Computed values

With RPBE on rescaled r²SCAN geometries, we obtain for an isolated 1.75 nm thick (0001) slab of molybdenum phosphide (MoP) [P-6m2] (11-atomic-layer slab with two Mo-terminated surfaces) a N(EF) of 0.548 states/(eV atom).

With ωB97M-V//ωB97X-D3(BJ), we obtain for gaseous PtO2⁻ (anion of: platinum dioxide) a ground-state 2S + 1 value of 2.

With r²SCAN with semicore states, we obtain for an O atom (bonded to 2 Ga and 1 Zn at 1.82 to 2.02 Å) in amorphous In-Ga-Zn oxide (In:Ga:Zn = 1:3:2) (defect-free, quenched sample 2) (remark: such values missed their lab check; a learned potential made the glass) a ¹⁷O C_Q of 4.72 MHz.

Calculations on the Pt_Ge defect in diamond-cubic germanium [Fd-3m] (charge-neutral) with PBEsol (remark: rough, as its electronic state depends on the k-points; the host's gap nearly or wholly closes in this functional; rough, as an atom is too loosely held to be harmonic; the force constants are rough) yield a minimum principal value of the onsite force-constant tensor Φii of the platinum atom of 12.2 eV/Å², a Pt self-force constant in the principal direction of intermediate stiffness of 12.2 eV/Å² and a maximum principal value of the onsite force-constant tensor Φii of the platinum atom of 16.8 eV/Å².

Calculations on cubic perovskite CsAuCl3 (geometry optimized at the r²SCAN level) with r²SCAN + spin-orbit coupling + Boltzmann transport with a constant mean free path (remark: not checked against measurements; without dispersion, so weakly bound layers or chains may lie too far apart) yield a transverse orbital magnetoresistance ratio averaged over three axes for field times mean free path of 100 T nm of 0.47 %, a transverse orbital magnetoresistance ratio averaged over three axes for field times mean free path of 1000 T nm of 21 %, an orbital Δρ/ρ (B ∥ I, three-axis average, Bℓ = 100 T nm) of 0.15 % and an orbital Δρ/ρ (B ∥ I, three-axis average, Bℓ = 1000 T nm) of 2.8 %.

With PBE0-D3(BJ)/SMD//B3LYP-D4, we obtain for HCl-mediated Si–N bond cleavage in the Si(OH)3-NH2 cluster model of SiN_x in water (1 M pre-complexed etchant, +3 explicit H2O, associative route) (remark: this method missed its lab check; the change with temperature is unreliable; ωB97M-V's Si-N barriers are far below those from measured etch rates) a lg(k/s⁻¹) per bond from Eyring theory at 80 °C and c(preassociated etchant) = 1 mol/L of 4.9.

With rev-vdW-DF2, we obtain for Cl transfer from adsorbed Al(acac)Cl to the Al/Co-terminated CoAl(110) surface to leave adsorbed Al(acac) (acac: acetylacetonate) (remark: this method puts whole depositions too far uphill; the program warned about an electronic state) a reaction energy at infinite separation of the adsorbed species of 0.15 eV.

With B2GP-PLYP-D3(BJ)//ωB97X-D3(BJ), we obtain for the gas-phase dissociative ionization e⁻ + TaF5(py) → TaF4(py)⁺ + F + 2 e⁻ (py: pyridine) (remark: not checked against measurements) a thermodynamic threshold energy at 0 K of 12.30 eV.

Calculations on Cl on O's site in amorphous In-Ga oxide (In:Ga = 2:1) (at an O site originally bonded to Ga at 1.85 Å, Ga at 1.87 Å, In at 2.30 Å, Fermi level at the conduction band minimum, against ½Cl2 and ½O2) with r²SCAN (remark: a learned potential made the glass; not checked against measurements; one site in one model; may include the glass's own relaxation; in a larger cell the conduction band may take its electrons; includes a lasting rearrangement of the glass) yield a defect formation energy E^f[X^q] for q = -1 of 3.07 eV.

Calculations on the reaction AlHBr2* → AlBr2* + H* on Al-terminated γ-TiAl(110) with r²SCAN+rVV10//rev-vdW-DF2 (remark: this method puts whole depositions too far uphill; the slab's lower magnetic state isn't used) yield a reaction energy at infinite separation of the adsorbed species of -0.48 eV.

Calculations on an isolated TiO2(112) slab of 6 cation layers cleaved from bulk anatase (I41/amd) (lateral cell dimensions optimized, as-cut areas used, no adsorbates) with one-shot HSE06 on r²SCAN+rVV10 orbitals and geometries (remark: not checked against measurements; one-shot gaps come out too wide in this compound; the k-mesh can miss a band edge) yield a mean electron affinity of the two faces of 4.67 eV and a computed electronic band gap (counting any surface states) of 4.2 eV.

With PBEsol on rescaled r²SCAN geometries, we obtain for N trapped at a vacancy of Ti in TiSi [Pnma] (N next to 2 Si and 3 Ti, including the vacancy's formation, N taken from NH3 with release of H2, removed Ti referred to the pure element) (remark: not checked against measurements) a heat of solution without zero-point correction of 4.25 eV and a solution energy including r2SCAN zero-point energy of 3.82 eV.

With HSE06 on r²SCAN+rVV10 geometries, we obtain for a Pbcn HfO2 (001) slab in vacuum (5 cation layers) (indexed with a = 4.9 Å, b = 5.7 Å, c = 5.2 Å, no adsorbates) (remark: not checked against measurements; the k-mesh can miss a band edge) a depth of the bulk conduction band minimum below the mean vacuum level of the two faces of 1.92 eV.

Calculations on the reaction O-H* + Ru(EtCp)2 → O-Ru(EtCp)* + EtCpH (Ru(EtCp)2 = bis(ethylcyclopentadienyl)ruthenium) at a full inhibitor layer of (dimethylamino)trimethylsilane (bound by SiMe3(NMe2) + H* → SiC3H9* + C2H7N; 3.0 per nm²), less one molecule per cell, on hydroxylated monoclinic ZrO2 (-111) surface with a bridging OH density of 4.5 nm⁻² (surface cell area 1.33 nm²) with ωB97M-V//r²SCAN+rVV10 (remark: not checked against measurements) yield a saddle-point energy relative to the isolated reactants of 2.42 eV, an activation barrier relative to the adsorbed state of 3.70 eV, a transition-state energy difference between the inhibited and uninhibited surfaces (inhibited − uninhibited, each at its best site) of 1.41 eV, an adsorbed-product state energy with respect to the isolated reactants of 1.67 eV and a ΔE_rxn (separated reactants → separated products) of 1.39 eV.

With r²SCAN, we obtain for H at the bcc Mo Σ5 (210)[001] symmetric tilt GB (most stable interstitial segregation site, A = 0.89 nm² per solute atom) (remark: this method missed its lab check) an E_seg vs. interstitial solute in bulk Mo (E_seg < 0: segregation favored) of -0.89 eV.

Calculations on an O atom (bonded to 2 In and 1 Ga; 3.58 Å from the defect) at interstitial H (charge -1; as a hydroxyl; nearest metals Ga at 2.4 Å, Ga at 2.5 Å, In at 2.7 Å, Ga at 2.8 Å and In at 3.0 Å) in non-crystalline In-Ga oxide of metal composition In:Ga = 3:1 with LAK on r²SCAN geometries (remark: such values missed their lab check; a learned potential made the glass; it may ionize in a larger cell; metals trap two of the electrons, and in HSE06 such forms are almost never as stable as charge +1; includes a lasting rearrangement of the glass) yield a ¹⁷O C_Q of 3.28 MHz.

With r²SCAN+rVV10//rev-vdW-DF2, we obtain for the decomposition CH3CH2CH2* → CH3CH2CH* + H* over Si-terminated PtSi(011), indexed with b < a < c (remark: the same calculation in rev-vdW-DF2 missed its lab check; the barrier may be too low, as DFT didn't follow the whole path) an activation barrier relative to the adsorbed reactant of 1.82 eV.

With a collision-limit estimate on CCSD(T)//PBE0-D3(BJ), we obtain for the gas-phase reaction TiCl(OiPr)3 → TiCl(OiPr)2 + OiPr (remark: not checked against measurements) a log10(k∞,max/s⁻¹) at 200 °C of -26.1, a log10(k∞,max/s⁻¹) at 300 °C of -18.0 and a log10(k∞,max/s⁻¹) at 400 °C of -12.3.

With CCSD(T)//PBE0-D3(BJ), we obtain for the gas-phase reaction InMe2(iPr) → InHMe2 + propene (remark: not checked against measurements) an enthalpy of reaction at 298 K of 81.5 kJ/mol.

Calculations on a bilayer of α-In2Se3 (fourfold side down) on α-In2Se3 (fourfold side up) with its upper layer shifted 1/6 of the cell's long diagonal from AcBbA AbBcA stacking (at +1% biaxial strain, sites lettered from the bottom, anions in capitals, AcBbA BcCaB is at 1/3) with r²SCAN+rVV10 (remark: not checked against measurements; a layer's own planes slip at some shifts, so it may keep its form only by symmetry) yield an E_rel w.r.t. AcBbA BcCaB stacking of 53.89 meV per unit cell, an interlayer separation measured between the facing planes of atoms of 3.400 Å and an electrostatic potential step Δφ across the slab (vacuum above minus below) of -16.0 mV.

Calculations on one Ar atom in fluorosilicate glass (SiOF) with 7% F (modelled as Si36F8O68) (at one cell's bottleneck, in a ring of 8 Si and 8 O atoms, centred 1.76 Å from the nearest atom of the undisturbed glass, closest contact Ar to F 2.62 Å) with r²SCAN+rVV10 (remark: not checked against measurements; the glass is a bond-switching model) yield a permeation energy barrier ΔE_perm (top of the easiest pathway through the glass, with the free gas as zero) of 0.94 eV, a diffusion energy barrier ΔE_diff (top of the easiest pathway through the glass, with the lowest-energy site as zero) of 1.20 eV and a zero-point energy correction to the permeation barrier of 0.02 eV.

Calculations on an N atom (in C8H24N4Ta; bonded to 2 C and Ta; N-C 1.45 Å, N-Ta 2.04 Å) of reacted Ta(NMe2)5 (split into C8H24N4Ta (on Al and Ru), C2H5N (on Al and Ru) and H (on Ru)) on bare RuAl(110) (coverage 1.00 per nm²) with r²SCAN on r²SCAN+rVV10 geometries (remark: other products may be lower; the hole is probably overscreened in this small cell; a charge-transfer final state, so the main line may lie higher) yield a Q_Bader of N (final state, incl. core-hole charge) of -1.19 e and a Bader electrons gained by the adsorbate upon core-hole creation (overestimates the charge transfer) of 0.84.

With r²SCAN+rVV10, we obtain for H2S adsorbed on bare zinc-blende ZnS(110) (non-dissociative adsorption, θ = 0.82 nm⁻²) a distortion energy of the surface on adsorption of 0.22 eV, an E_def(adsorbate) of 0.01 eV, an adsorbate-slab interaction energy, excluding deformation energies of -1.07 eV, a ΔEc,nl on adsorption (nonlocal dispersion term) of -0.16 eV, an adsorption-induced change in zero-point energy of 0.08 eV and a maximum harmonic frequency of the adsorbate of 2492 1/cm.

With detailed balance with unit sticking on RPBE//rev-vdW-DF2, we obtain for SiH4 adsorbed on the ScSi (010) face terminated by scandium and silicon (c axis shortest, b axis longest) (remark: the same calculation in rev-vdW-DF2 missed its lab check on binding energies) a desorption rate constant at 200 °C, log10(k/s⁻¹) of 8.9, a desorption rate constant at 300 °C, log10(k/s⁻¹) of 10.0 and a desorption rate constant at 400 °C, log10(k/s⁻¹) of 10.8.